Q: What does rev-vdW-DF2 give for the dissociation of adsorbed cyclo[CH(SiCl$_3$)CHCHCHCH] into adsorbed Cp and SiCl$_3$ on the Si-terminated HfSi(210) surface (lattice parameters b < c < a)?
A: The Si-C separation at the saddle point for the dissociating bond is 2.24 Å, the imaginary frequency of the transition state (magnitude, rigid slab) is 163 1/cm, the transition-state net Bader charge of the adsorbate is -1.02 e and the ZPE(TS) − ZPE(reactant state) is -0.02 eV.

Task: estimate the rev-vdW-DF2 result for cyclo[CH(SiI$_3$)CHCHCHCH]* -> (Cp)* + SiI$_3$* on Si-terminated Mo$_5$Si$_3$(110) (remark: the barrier may be far too high, as the path may not begin at the reactant's lowest pose; DFT didn't follow the whole path).
Answer: Si-C separation at the saddle point for the dissociating bond 1.93 Å, imaginary frequency of the transition state (magnitude, rigid slab) 17 1/cm, transition-state net Bader charge of the adsorbate -0.14 e and ZPE(TS) − ZPE(reactant state) -0.03 eV